First-principles data

Co3AgCu2 (Cm), Ru substituting for Co (next to 4 Ag, 5 Co and 3 Cu), 1 in 18 / PBEsol / DOS within ~0.4 eV of EF: 0.972 states/eV per atom / spin polarization around the Fermi energy: -60.49 % / total spin moment ms of the cell: 28.14 μB / highest spin moment of any atom: 1.718 μB
WC-type NbN, Pd-on-Nb substitution (Pd_Nb), substitution level 1/18 / HSE06 / DOS within ~0.4 eV of EF: 0.098 states/eV per atom
Ag4TeSe5 (I4/m, no. 87), Cl-on-Se substitution (Cl_Se) (next to 5 Ag and 1 Te), substitution level 1/15 / PBEsol / DOS within ~0.4 eV of EF: 0.416 states/eV per atom
B8 AlAs, S-on-As substitution (S_As), with 5.56% sulfur / r²SCAN (remark: doubtful) / DOS within ~0.4 eV of EF: 0.104 states/eV per atom